Computed values

We ran r²SCAN with HSE06 band edges on a Mo substitutional on Pb in PZT 50/50 (Pb₂ZrTiO₆) (R3m, rhombohedral) (lattice site of multiplicity 3 and Wyckoff letter a, bonded to 9 O, bond lengths averaging 2.77 Å) (remark: a lower state may be missing; such peaks were too low in GaN) and found that its peak emission energy Eem for electron capture at charge +4 (if radiative) is 1.12 eV.
We ran r²SCAN with HSE06 band edges on Ni on Mg's site in MgO (Fm-3m) (remark: such peaks were too low in GaN; this method missed its lab check on levels) and found that its peak emission energy Eem for electron capture at charge +1 (if radiative) is 3.72 eV.
We ran r²SCAN with HSE06 band edges + a polaron self-interaction correction on Li at an interstitial site in tetragonal zirconia (remark: a lower state may be missing; such peaks were too low in GaN) and found that its luminescence band maximum for radiative capture of a hole by the defect with charge 0 is 4.51 eV.
We ran r²SCAN with HSE06 band edges + a polaron self-interaction correction on Sr on Hf's site in HfO2 (Pca21) (remark: such peaks were too low in GaN) and found that its peak emission energy Eem for electron capture at charge -1 (if radiative) is 3.39 eV.
We ran r²SCAN with HSE06 band edges on a Si substitutional on Be in wurtzite beryllium oxide (P6₃mc, hexagonal) (remark: such peaks were too low in GaN) and found that its luminescence band maximum for radiative capture of a hole by the defect with charge 0 is 4.32 eV.
We ran r²SCAN with HSE06 band edges + a polaron self-interaction correction on a Sn substitutional on Nb in zeta-niobium pentoxide (remark: a charge may not be stable; such peaks were too low in GaN; this method missed its lab check on levels) and found that its peak emission energy Eem for electron capture at charge 0 (if radiative) is 1.77 eV.
When Pd at an interstitial site in zincblende aluminum arsenide is calculated with r²SCAN with HSE06 band edges (remark: a lower state may be missing; such peaks were too low in GaN), the peak emission energy Eem for electron capture at charge +1 (if radiative) is 1.43 eV.
When a Mo substitutional on Ga in CuAu-ordered AlAs₂Ga (P4̄m2, tetragonal) (ordered phase of the alloy) is calculated with r²SCAN with HSE06 band edges (remark: such peaks were too low in GaN), the luminescence band maximum for radiative capture of a hole by the defect with charge 0 is 0.99 eV.
When a N substitutional on O in HZO (HfZrO₄) (Cmmm, orthorhombic) (at the 4g position coordinated by 1 Hf and 2 Zr atoms, mean bond length 2.10 Å) is calculated with r²SCAN with HSE06 band edges (remark: such peaks were too low in GaN; this method missed its lab check on levels), the peak emission energy Eem for electron capture at charge 0 (if radiative) is 2.36 eV.
We ran r²SCAN with HSE06 band edges on Ar at an interstitial site in α-silicon nitride (remark: the carriers may be the host's own; a lower state may be missing; a charge may not be stable; such peaks were too low in GaN) and found that its luminescence band maximum for radiative capture of a hole by the defect with charge -2 is 3.19 eV.
We ran r²SCAN with HSE06 band edges on a F substitutional on O in α-tellurium dioxide (P4₁2₁2, tetragonal) (remark: such peaks were too low in GaN; this method missed its lab check on levels) and found that its luminescence band maximum for radiative capture of a hole by the defect with charge -1 is 1.79 eV.
When N at an interstitial site in 2H-molybdenum disulfide (P6₃/mmc, hexagonal) is calculated with r²SCAN+rVV10 with HSE06 band edges (remark: a lower state may be missing; such peaks were too low in GaN), the peak emission energy Eem for electron capture at charge 0 (if radiative) is 0.70 eV.
We ran r²SCAN with HSE06 band edges + a polaron self-interaction correction on an Al substitutional on Sc in bixbyite scandium oxide (lattice site of multiplicity 8 and Wyckoff letter a, bonded to 6 O, bond lengths averaging 2.12 Å) (remark: such peaks were too low in GaN) and found that its peak emission energy Eem for electron capture at charge +1 (if radiative) is 3.89 eV.
We ran r²SCAN with HSE06 band edges on Fe at an interstitial site in zincblende boron phosphide (remark: a lower state may be missing; such peaks were too low in GaN) and found that its peak emission energy Eem for electron capture at charge +1 (if radiative) is 1.37 eV.
When a Sb substitutional on Ti in rutile titanium dioxide is calculated with r²SCAN with HSE06 band edges + a polaron self-interaction correction (remark: such peaks were too low in GaN; this method missed its lab check on levels), the luminescence band maximum for radiative capture of a hole by the defect with charge 0 is 2.51 eV.
We ran r²SCAN with HSE06 band edges on a substitutional Co atom in cubic diamond (carbon) (remark: such peaks were too low in GaN; this method missed its lab check on levels) and found that its peak emission energy Eem for electron capture at charge +1 (if radiative) is 2.84 eV.